First-principles data

Within r2SCAN+U, WMoI2Br4 [Pmma] is found to have a ρ of 4.94 g cm⁻³. MgFeO2 [I41/amd] was studied in PBE+U, where its energy gain of the most stable altermagnetic configuration over the lowest non-altermagnetic one equals 2.6 meV per magnetic atom, its mean altermagnetic band splitting equals 0.089 eV and its maximum altermagnetic spin splitting equals 0.46 eV.